With DFT-r2SCAN, we obtain for the nearest metal to an H on metal at an O vacancy holding one H (charge -1; with two electrons trapped on metals) in low-density a-InGaZnO$_{4}$ (ρ = 5.53 g/cm³) (remark: such values missed their lab check; a learned potential made the glass; most sites may ionize in a larger cell; some sites include a lasting rearrangement of the glass; most sites are probably less stable than at charge +1) a size of the quadrupole coupling C_Q of ⁶⁷Zn (mean over 8 sites where that is Zn) of 25.9 MHz, a size of the quadrupole coupling C_Q of ⁶⁷Zn (lowest of 8 sites where that is Zn) of 13.9 MHz, a size of the quadrupole coupling C_Q of ⁶⁷Zn (highest of 8 sites where that is Zn) of 46.4 MHz and a scatter (1σ) of the size of the quadrupole coupling C_Q of ⁶⁷Zn (over 8 sites where that is Zn) of 11.1 MHz.
Calculations on the nearest metal to an H on metal at an O vacancy holding two H (charge 0) in a-InGaZnO (In:Ga:Zn = 1:3:2) with LAK on r2SCAN geometries (remark: such values missed their lab check; a learned potential made the glass) yield a size of the quadrupole coupling C_Q of ⁶⁷Zn (mean over 4 sites where that is Zn) of 20.8 MHz, a size of the quadrupole coupling C_Q of ⁶⁷Zn (lowest of 4 sites where that is Zn) of 9.7 MHz, a size of the quadrupole coupling C_Q of ⁶⁷Zn (highest of 4 sites where that is Zn) of 38.8 MHz and a scatter (1σ) of the size of the quadrupole coupling C_Q of ⁶⁷Zn (over 4 sites where that is Zn) of 13.1 MHz.
With LAK on r2SCAN geometries, we obtain for the nearest metal to an H on metal at an O vacancy holding one H (charge +1) in amorphous In-Zn mixed oxide with a molar In-to-Zn ratio of 2:1 (remark: such values missed their lab check; a learned potential made the glass; some sites include a lasting rearrangement of the glass) a size of the quadrupole coupling C_Q of ⁶⁷Zn (mean over 7 sites where that is Zn) of 25.1 MHz, a size of the quadrupole coupling C_Q of ⁶⁷Zn (lowest of 7 sites where that is Zn) of 15.8 MHz, a size of the quadrupole coupling C_Q of ⁶⁷Zn (highest of 7 sites where that is Zn) of 35.6 MHz and a scatter (1σ) of the size of the quadrupole coupling C_Q of ⁶⁷Zn (over 7 sites where that is Zn) of 7.6 MHz.